r2SCAN ΔSCF on r2SCAN+rVV10 geometries run on clean Ta(110) surface, S atom (in FS; bonded to F, and to 4 Ta of the surface) of reacted SF6 (split into FS (on Ta) and 5 × F (on Ta)), surface coverage 0.81 nm⁻² (remark: its lab check passed, but had no case like this; other products may be lower) finished: S 2p3/2 binding energy (referenced to the Fermi level, calibrated to one measured line) = 163.18 eV